With PET-OMat-S+D3(BJ) (machine-learned potential), we obtain for a sheet of BiScTe3 [R3m] (1 layer) a ΔHf of -0.24 eV/atom.

Calculations on iridium aluminum oxide (IrAlO4) [I4_1md] with hybrid DFT (HSE06) yield a ΔHf of -1.65 eV/atom.

With r²SCAN+D3(BJ)-ATM, we obtain for hafnium nitride (Hf2N) [Pnnm] a ΔHf of -1.39 eV/atom.

With r²SCAN+SOC, we obtain for the Ba-Ag-Zn compound BaAgZn2 [R-3m] a ΔHf of -0.21 eV/atom.

With SCAN, we obtain for Cd4STe3 [P-43m] (remark: doubtful: it includes the strain energy of another functional's geometry) a ΔHf of -0.53 eV/atom.

Calculations on In2MnTeO8 [Cmmm] with DFT (r2SCAN) yield a ΔHf of -1.59 eV/atom.

Calculations on GaAl3InBP6 [Cm] with hybrid DFT (HSE06) yield a ΔHf of -0.42 eV/atom.

With DFT (r2SCAN), we obtain for barium lead niobium oxide (Ba2PbNb2O8) [R-3m] a ΔHf of -2.84 eV/atom.